Calculated properties

formula & case & theory & remark & result \\
\hline
Hf on W's site in amorphous W50Si20N30 & mean over sites & PBEsol on r²SCAN geometries & not checked against measurements; a learned potential made the glass & E$_{f}$ of the substitutional defect relative to bulk Hf and bulk W -1.56 eV \\
Be-for-W substitution in amorphous W$_{50}$Si$_{20}$N$_{30}$ & mean over sites & PBEsol on r²SCAN geometries & not checked against measurements; a learned potential made the glass & E$_{f}$ of the substitutional defect relative to bulk Be and bulk W 0.33 eV \\
Mn in place of one Mo atom in the top plane of the Mo(111) surface & - & BEEF-vdW on rescaled rev-vdW-DF2 geometries & the same calculation in rev-vdW-DF2 missed its lab check on pure metals & substitutional formation energy referenced to a free Mn atom and solid Mo -3.49 eV; seg. energy (ref. like site at depth 5.2 Å, negative favors this site) -0.75 eV \\
manganese replacing one host atom in the outermost plane of the copper (100) surface & - & BEEF-vdW on rescaled rev-vdW-DF2 geometries & the same calculation in rev-vdW-DF2 missed its lab check on pure metals & substitutional formation energy referenced to a free Mn atom and solid Cu -2.89 eV; seg. energy (ref. like site at depth 5.4 Å, negative favors this site) 0.11 eV \\
Bi on Ni's site in amorphous Ni50Zr50 & mean over sites & RPBE on r²SCAN geometries & not checked against measurements; a learned potential made the glass; only 2 sites gave a value & E$_{f}$ of the substitutional defect relative to bulk Bi and bulk Ni 1.11 eV \\
Ni in place of one Mo atom 2.4 Å below the Si-terminated hexagonal MoSi2(10-11) surface & - & BEEF-vdW on rescaled rev-vdW-DF2 geometries & the same calculation in rev-vdW-DF2 missed its lab check on pure metals & energy of substituting an atom from ferromagnetic solid nickel for molybdenum, with the removed atom going to solid molybdenum 0.96 eV; seg. energy (ref. like site at depth 4.6 Å, negative favors this site) -0.71 eV \\
Mo in place of one Ta atom 0.9 Å below the N-terminated ε-TaN(10-11) surface & - & RPBE on rescaled rev-vdW-DF2 geometries & the same calculation in rev-vdW-DF2 missed its lab check on pure metals & substitutional energy of Mo at the Ta site (μ_Mo and μ_Ta from the pure solids) 1.19 eV; seg. energy (ref. like site at depth 3.3 Å, negative favors this site) -0.01 eV \\
substitutional Zn on the Si site 4.6 Å below the Si/Ti-terminated C54-TiSi$_{2}$(131) surface & axes a < b < c & r²SCAN+rVV10 on rescaled rev-vdW-DF2 geometries & the same calculation in rev-vdW-DF2 missed its lab check on pure metals & substitutional energy of Zn at the Si site (μ_Zn and μ_Si from the pure solids) 1.09 eV \\
B-for-Ta substitution in amorphous TaC & mean over sites & PBEsol on r²SCAN geometries & not checked against measurements; a learned potential made the glass & E$_{f}$ of the substitutional defect relative to bulk B and bulk Ta 3.10 eV \\
Sb-for-W substitution in amorphous WSi$_{2}$ & mean over sites & r²SCAN & not checked against measurements; a learned potential made the glass & E$_{f}$ of the substitutional defect relative to bulk Sb and bulk W 3.14 eV \\
Rh in place of one Al atom in the top plane of the Al-terminated Al3Ta(110) surface & - & RPBE on rescaled rev-vdW-DF2 geometries & the same calculation in rev-vdW-DF2 missed its lab check on pure metals & substitutional energy of Rh at the Al site (μ_Rh and μ_Al from the pure solids) -0.15 eV; seg. energy (ref. like site at depth 5.3 Å, negative favors this site) 0.10 eV \\
Pd in place of one Si atom 3.2 Å below the Si-terminated Mo3Si(110) surface & - & RPBE on rescaled rev-vdW-DF2 geometries & the same calculation in rev-vdW-DF2 missed its lab check on pure metals & substitutional energy of Pd at the Si site (μ_Pd and μ_Si from the pure solids) 1.38 eV \\
Sc in place of one Si atom in the top plane of the Ru/Si-terminated CsCl-type RuSi(110) surface & - & rev-vdW-DF2 & this method missed its lab check on pure metals & substitutional energy of Sc at the Si site (μ_Sc and μ_Si from the pure solids) -1.02 eV; seg. energy (ref. like site at depth 4.2 Å, negative favors this site) -0.16 eV \\
Pd in place of one Rh atom 4.0 Å below the Rh(110) surface & - & rev-vdW-DF2 & this method missed its lab check on pure metals & substitutional energy of Pd at the Rh site (μ_Pd and μ_Rh from the pure solids) 0.28 eV; seg. energy (ref. like site at depth 5.2 Å, negative favors this site) -0.01 eV \\
Si substituting for one Ti atom 0.8 Å below the Si/Ti-terminated TiSi(210) surface & axes b < c < a & BEEF-vdW on rescaled rev-vdW-DF2 geometries & the same calculation in rev-vdW-DF2 missed its lab check on pure metals & substitutional energy of Si at the Ti site (μ_Si and μ_Ti from the pure solids) 2.84 eV; seg. energy (ref. like site at depth 5.1 Å, negative favors this site) -1.09 eV \\
B-for-Ti substitution in amorphous Ti$_{42}$Si$_{8}$N$_{50}$ & mean over sites & PBEsol on r²SCAN geometries & not checked against measurements; a learned potential made the glass & E$_{f}$ of the substitutional defect relative to bulk B and bulk Ti 2.76 eV \\
V atom occupying an Ta site in amorphous Ta$_{4}$N & mean over sites & PBEsol on r²SCAN geometries & not checked against measurements; a learned potential made the glass & E$_{f}$ of the substitutional defect relative to bulk V and bulk Ta -0.19 eV \\
Nb-for-W substitution in amorphous W$_{39}$Si$_{23}$N$_{38}$ & mean over sites & RPBE on r²SCAN geometries & not checked against measurements; a learned potential made the glass & E$_{f}$ of the substitutional defect relative to bulk Nb and bulk W -1.23 eV \\
Pt-for-Ru substitution in amorphous Ru$_{50}$Ta$_{50}$ & mean over sites & PBEsol on r²SCAN geometries & not checked against measurements; a learned potential made the glass; only 2 sites gave a value & E$_{f}$ of the substitutional defect relative to bulk Pt and bulk Ru -0.76 eV \\
Sb on Ti's site in amorphous Ti42Si8N50 & mean over sites & PBEsol on r²SCAN geometries & not checked against measurements; a learned potential made the glass & E$_{f}$ of the substitutional defect relative to bulk Sb and bulk Ti 4.31 eV \\
Rh substituting for one Al atom at a depth of 4.0 Å in Al-terminated Al$_{3}$Ti(110) & Rh relaxes off the site & RPBE on rescaled rev-vdW-DF2 geometries & the same calculation in rev-vdW-DF2 missed its lab check on pure metals & substitutional energy of Rh at the Al site (μ_Rh and μ_Al from the pure solids) 0.32 eV \\
Br substituting for one Ti atom 4.2 Å below the (100) surface of TiN & - & r²SCAN+rVV10 on rescaled rev-vdW-DF2 geometries & the same calculation in rev-vdW-DF2 missed its lab check on pure metals & formation energy of substitutional Br on the Ti site relative to HBr(g) − 1/2 H$_{2}$(g) and Ti(s) 10.08 eV \\
Zr_Al in RuAl(110) (top surface layer, Al/Ru-terminated) & - & r²SCAN+rVV10 on rescaled rev-vdW-DF2 geometries & the same calculation in rev-vdW-DF2 missed its lab check on pure metals; the slab may have a lower magnetic state & substitutional energy of Zr at the Al site (μ_Zr and μ_Al from the pure solids) -0.48 eV; seg. energy (ref. like site at depth 4.2 Å, negative favors this site) -0.49 eV \\
Hf substituting for one Sc atom at a depth of 2.6 Å in Sc-terminated ScSi(010) & axes c < a < b & RPBE on rescaled rev-vdW-DF2 geometries & the same calculation in rev-vdW-DF2 missed its lab check on pure metals & substitutional energy of Hf at the Sc site (μ_Hf and μ_Sc from the pure solids) 0.14 eV \\